Computed values

4H-SiC (P63mc), Al on Si's site next to Be on Si's site, 4H polytype, charge 0, spin 1/2, on the hexagonal site of Si and the quasi-cubic site of Si, about Cs symmetry, nucleus: Si with 4 C at 1.87 to 1.90 Å, 1.87 Å from the atom with the most spin, mean of 2 alike, the higher in isotropic coupling's size of 2 such / HSE06 hybrid DFT (remark: the ground state is unsure; may be spin-contaminated; the isotropic part lacks core polarization) / isotropic ²⁹Si hyperfine coupling a: 20.0 MHz / axial ²⁹Si hyperfine coupling b (A∥ = a + 2b): 0.50 MHz
beta-Si3N4, aluminum–hafnium defect pair (AlSi–HfSi), charge 0, spin 1/2, about Cs symmetry, nucleus: Si with 4 N at 1.69 to 1.77 Å, 3.39 Å from the atom with the most spin, mean of 2 alike / HSE06 hybrid DFT (remark: the isotropic part lacks core polarization) / isotropic ²⁹Si hyperfine coupling a: 4.68 MHz / axial ²⁹Si hyperfine coupling b (A∥ = a + 2b): -0.49 MHz
diamond cubic Si (Fd-3m, cubic), sulfur–tellurium defect pair (SSi–TeSi), charge +1, spin 1/2, about Cs symmetry, nucleus: Si with 4 Si at 2.35 to 2.36 Å, 3.87 Å from the atom with the most spin / PBEsol on HSE06 geometries (remark: probably depends on the cell's size; sensitive to the k-mesh; the isotropic part lacks core polarization) / isotropic ²⁹Si hyperfine coupling a: -15.1 MHz / axial ²⁹Si hyperfine coupling b (A∥ = a + 2b): -0.46 MHz
zinc-blende SiGe (F-43m), B on Si's site next to interstitial F, an ordered alloy, charge -1, spin 1/2, about C3v symmetry, nucleus: Si with 4 Ge at 2.36 to 2.40 Å, 2.36 Å from the atom with the most spin, mean of 3 alike / HSE06 hybrid DFT (remark: this charge is never the stable one; probably depends on the cell's size; the isotropic part lacks core polarization) / isotropic ²⁹Si hyperfine coupling a: -71.8 MHz / axial ²⁹Si hyperfine coupling b (A∥ = a + 2b): -2.31 MHz
hafnon (HfSiO4), silicon–yttrium defect pair (SiHf–YHf), charge 0, spin 1/2, about Cs symmetry, nucleus: Si with 5 O at 1.72 to 1.83 Å and 1 Si at 2.51 Å, part of the defect, 2.72 Å from the atom with the most spin / PBEsol on HSE06 geometries (remark: a lower, rearranged state exists; the isotropic part lacks core polarization) / isotropic ²⁹Si hyperfine coupling a: 1.52 MHz / axial ²⁹Si hyperfine coupling b (A∥ = a + 2b): -0.28 MHz
alpha-quartz SiO2 (P3_221, trigonal), aluminum–lithium defect pair (Al_Si–Li_i), charge -1, spin 1/2, about C1 symmetry, nucleus: Si with 4 O at 1.63 to 1.70 Å and 1 Li at 2.62 Å, 2.65 Å from the atom with the most spin / PBEsol on HSE06 geometries (remark: this charge is never the stable one; the isotropic part lacks core polarization) / isotropic ²⁹Si hyperfine coupling a: -118 MHz / axial ²⁹Si hyperfine coupling b (A∥ = a + 2b): -12.2 MHz